{"formula": "amorphous GeSe2 network", "case": "one N2 molecule, at one cell's bottleneck, in a ring of 10 Ge and 10 Se atoms, centred 2.47 Å from the nearest atom of the undisturbed glass, closest contact N to Se 2.96 Å, at the transition state", "xc": "r²SCAN+rVV10", "remark": "a learned potential made the glass; the top is approximate, as no saddle converged", "net AIM charge on the molecule [e]": -0.05, "separation of the bonded atoms in the molecule [angstrom]": 1.114, "maximum atomic displacement of the glass [angstrom]": 0.50, "strain energy stored in the glass [eV]": 0.32}